DFT results

L21 SnMgNi₂ was studied in DFT (LDA), where its density of states within about 0.2 eV of the Fermi energy equals 0.482 states/eV per atom and its mean Fermi speed equals 6.713 10⁵ m/s.

In₃La (Pm3̄m, No. 221) was studied in DFT-PBEsol (remark: doubtful: the k-mesh, or the interpolation on it, may be too coarse), where its density of states within about 0.2 eV of the Fermi energy equals 0.526 states/eV per atom and its mean Fermi speed equals 5.936 10⁵ m/s.

SnGe7 (Cm) (-2% biaxial strain in the (001) plane) was studied in DFT-PBE, where its density of states within about 0.2 eV of the Fermi energy equals 0.042 states/eV per atom, its E_strained − E_unstrained equals 7.330 meV per atom and its average in-plane stress (tensile positive) equals -2.370 GPa.

Within MS2, nickel monosilicide (NiSi) (Pmmn, No. 59) (ε = -4.5% along [001], all other strain components zero) is found to have a density of states within about 0.2 eV of the Fermi energy of 0.240 states/eV per atom, a mean Fermi speed of 6.191 10⁵ m/s, an E_strained − E_unstrained of 38.89 meV per atom and a uniaxial stress (+ tensile, − compressive) of -26.63 GPa.

Within SCAN, white tin (tin) is found to have a density of states within about 0.2 eV of the Fermi energy of 0.455 states/eV per atom and a mean Fermi speed of 13.27 10⁵ m/s.

MnCdO₂ (R3̄m, No. 166) (at 15 GPa) was studied in DFT-PBE (remark: doubtful), where its density of states within about 0.2 eV of the Fermi energy equals 0.164 states/eV per atom and its spin polarization P close to the Fermi level equals 84.12 %.

Within LAK, Hf4CN2 (I4/mmm) (on the lattice of Nb4CN2) is found to have a density of states within about 0.2 eV of the Fermi energy of 0.432 states/eV per atom.

Ge₅Sn₃ (P3m1, No. 156) was studied in RPBE, where its density of states within about 0.2 eV of the Fermi energy equals 0.057 states/eV per atom.

Within DFT-PBEsol, AlPt (Pm3̄m, No. 221) (at the lattice parameters of CoAl) is found to have a density of states within about 0.2 eV of the Fermi energy of 0.293 states/eV per atom and a mean Fermi speed of 10.50 10⁵ m/s.

SnBi2P2I2 (R3m) was studied in rev-vdW-DF2, where its density of states within about 0.2 eV of the Fermi energy equals 0.583 states/eV per atom.

Within DFT-PBE, Ni₆CoMn (P4/mmm, No. 123) (uniaxial strain ε = -1.5% along [001]) is found to have a density of states within about 0.2 eV of the Fermi energy of 1.148 states/eV per atom, a spin polarization P close to the Fermi level of -65.09 %, a largest local spin magnetic moment μ_spin of 3.283 μB, an E_strained − E_unstrained of 1.155 meV per atom and a uniaxial stress (+ tensile, − compressive) of -2.355 GPa.

Co₂PI (P6̄m2, No. 187) (at the lattice parameters of Mn₂PI) was studied in DFT-PBE, where its density of states within about 0.2 eV of the Fermi energy equals 1.500 states/eV per atom, its mean Fermi speed equals 1.727 10⁵ m/s and its largest local spin magnetic moment μ_spin equals 1.174 μB.